Simulation summary

Sn2GeSi (P3m1), -0.75% biaxial strain in the (0001) plane
functional: LDA
energy relative to the unstrained cell: 1.417 meV/atom
mean in-plane stress, positive in tension: -1.147 GPa

hexagonal RbMgF3 (P63/mmc), -1.2% biaxial strain in the (0001) plane
functional: PBEsol
energy relative to the unstrained cell: 2.013 meV/atom
mean in-plane stress, positive in tension: -1.572 GPa

HfZr2TiO8 (Cm), -3.6% uniaxial strain along [100]
functional: SevenNet-0 (machine-learned potential)
energy relative to the unstrained cell: 5.794 meV/atom
uniaxial stress, positive in tension: -3.550 GPa

Ga7P3Sb4 (R3m), -1% uniaxial strain along [0001]
functional: BLYP+D3(BJ)
energy relative to the unstrained cell: 0.881 meV/atom
uniaxial stress, positive in tension: -1.153 GPa

MgAg (R-3m), -4.5% biaxial strain in the (0001) plane, other dimensions held
functional: SevenNet-l3i5 (machine-learned potential)
energy relative to the unstrained cell: 32.95 meV/atom
mean in-plane stress, positive in tension: -7.081 GPa

ZrSi4GeN8 (I-4, no. 82), +1.6% (001) biaxial strain, out-of-plane dimension fixed
functional: MACE-MPA-0 (machine-learned potential)
energy relative to the unstrained cell: 7.483 meV/atom
mean in-plane stress, positive in tension: 6.523 GPa

monoclinic cesium dihydrogen phosphate (P21/m, no. 11), -3% axial strain in the [001] direction
functional: PBEsol
energy relative to the unstrained cell: 1.234 meV/atom
uniaxial stress, positive in tension: -0.966 GPa

Ta2O5 (tantalum pentoxide) (Cmmm, no. 65), -0.8% (001) biaxial strain
functional: PET-OMAD-S (machine-learned potential)
energy relative to the unstrained cell: 3.239 meV/atom
mean in-plane stress, positive in tension: -4.797 GPa

Bi2FeAlO6 (R3, no. 146), -1.5% axial strain in the [0001] direction
functional: MACE-MPA-0 (machine-learned potential)
remark: not the ground state
energy relative to the unstrained cell: 1.350 meV/atom
uniaxial stress, positive in tension: -2.326 GPa

Na2MoO4 (Fd-3m), +2% biaxial strain in the (001) plane, other dimensions held
functional: CHGNet 0.3.0 (machine-learned potential)
energy relative to the unstrained cell: 3.300 meV/atom
mean in-plane stress, positive in tension: 1.744 GPa

thiospinel nickel cobalt sulfide, -0.8% axial strain in the [110] direction
functional: PET-OMat-S (machine-learned potential)
energy relative to the unstrained cell: 0.003 meV/atom
uniaxial stress, positive in tension: -0.740 GPa

alpha-lithium oxide, +3.6% (110) biaxial strain, out-of-plane dimension fixed
functional: PET-MAD-S 1.6 (machine-learned potential)
energy relative to the unstrained cell: 14.05 meV/atom
mean in-plane stress, positive in tension: 7.185 GPa

Mn3O4 (manganese(II,III) oxide) (Fdd2, no. 43), -0.8% axial strain in the [001] direction
functional: PET-OMat-S (machine-learned potential)
remark: doubtful
energy relative to the unstrained cell: 0.208 meV/atom
uniaxial stress, positive in tension: -0.592 GPa

α-cesium chloride (Pm-3m, no. 221), +1.5% (001) biaxial strain
functional: CHGNet 0.3.0 (machine-learned potential)
energy relative to the unstrained cell: 1.615 meV/atom
mean in-plane stress, positive in tension: 0.459 GPa

WSiC2 (P3m1), +1.5% biaxial strain in the (0001) plane, other dimensions held
functional: MACE-MPA-0 (machine-learned potential)
energy relative to the unstrained cell: 7.282 meV/atom
mean in-plane stress, positive in tension: 6.470 GPa

BaSrHf2O6 (P4/mmm, no. 123), shear strain of +2.25% between the [001] and [110] directions
functional: SevenNet-l3i5 (machine-learned potential)
energy relative to the unstrained cell: 1.888 meV/atom
shear stress: 1.853 GPa